Within transition-state theory on optB88-vdW//r2SCAN+rVV10 (no better than guessing on published processes), the initial uptake of HfCl4 after the inhibitor butylphosphonic acid (100 Pa; a full layer wherever it stays) on clean (001) surface of C54-phase TiSi2 compared with an amorphous SiO2 surface bearing 4.1 OH/nm² (precursor at 10 Pa) (remark: r2SCAN+rVV10 missed its lab check on sticking probabilities; first steps on ideal surfaces, not a film's selectivity; one patch of a glass that a learned potential made; the slab has a lower form; this approach missed its lab check on selectivity; uptake on SiO2 may be too high; uptake on TiSi2(001) may be too low) is found to have a log10 of the uptake rate on TiSi2(001) over that on SiO2 (150 °C) of 0.0 and a log10 of the uptake rate on TiSi2(001) over that on SiO2 (250 °C) of 0.0.